AsSeU [P4/nmm] | PET-OMat-S (machine-learned potential) | Hill shear modulus: 46.88 GPa | Young's modulus (Voigt–Reuss–Hill average): 117.0 GPa | elastic modulus C$_{11}$: 133.3 GPa | elastic modulus C$_{12}$: 81.62 GPa | elastic modulus C$_{13}$: 41.92 GPa | elastic modulus C$_{33}$: 113.1 GPa
C$_{4}$SiTaTi$_{2}$ [P3m1], under biaxial strain of -1.5% in the (10$\bar{1}$0) plane | r²SCAN+rVV10 | volume per atom: 12.4 Å^3/atom
Be$_{5}$Cd$_{3}$S$_{4}$Se$_{4}$ [P3m1], under 4 GPa pressure | HSE06 | a-axis lattice constant: 3.681 Å | lattice parameter c: 25.31 Å | ρ: 4.622 g/cm³ | ⟨d$_{NN}$⟩: 2.223 Å | shortest Be–neighbor distance in the first coordination shell: 2.037 Å | longest Be–X distance (X = first-shell neighbor): 2.242 Å
S$_{2}$Se$_{2}$Te$_{2}$W$_{3}$ [P3m1] | r²SCAN+rVV10 | hole effective mass m$_{h}$* harmonically averaged over directions: 1.161 m_e
AgAuSrO2 [C2/c] | MACE-MPA-0 (machine-learned potential) | volume per atom: 17.8 Å^3/atom
C$_{8}$Si$_{5}$W$_{3}$ [P3m1] | r2SCAN | volume per atom: 11.3 Å^3/atom
O$_{8}$Pb$_{2}$Si$_{3}$ [C2/m] | r²SCANh | theoretical E$_{g}$ (direct): 4.721 eV
SSe$_{7}$Sn$_{3}$Zr [Cm] | HSE06 (remark: doubtful: it includes the strain energy of another functional's geometry) | E$_{form}$: -0.65 eV/atom
LiNO3 [R-3c], [1-100] axis strained uniaxially by +1% | HSE06@PBE | theoretical E$_{g}$ (direct): 5.578 eV
Li$_{2}$RbSeTeTl [Pm], under biaxial strain of +3% in the (001) plane | r2SCAN | effective mass of electrons: 0.49 m_e
IrTiZr [Imma], under biaxial strain of -0.5% in the (001) plane | r2SCAN | theoretical band gap E$_{g}$: 0.00 eV
IrPd$_{3}$Y$_{2}$ [R$\bar{3}$m] | HSE06 | volume per atom: 18.4 Å^3/atom
CoGe$_{2}$Ir$_{3}$ [P$\bar{6}$m2], under 4 GPa pressure | PET-OMAD-S (machine-learned potential) | volume per atom: 13.3 Å^3/atom
NiPdSiSr [R3m] | r2SCAN | E$_{form}$: -0.59 eV/atom
B-niobium pentoxide [C2/c] | HSE06 | theoretical band gap E$_{g}$: 4.06 eV; vs observed: Nb2O5 (phase not stated): band gap = 3.4 eV (approximate)
AgCuGa$_{2}$W$_{4}$ [Pm] | r2SCAN | volume per atom: 15.5 Å^3/atom